Simulation summary

ordered Pt5Si0.5Ge0.5 (#2) was studied in DFT-HSE06 (remark: doubtful: the cell and its end members may not have kept one structure), where its E_mix (ref. Pt5Ge and Pt5Si, both C2/m) equals 2.770 meV per atom.